First-principles data

| formula | symmetry | theory | ρλ along the worst axis [×10⁻¹⁶ Ω m²] |
|---|---|---|---|
| Pt8Zn2Al | C2/m | r2SCAN | 19.1 |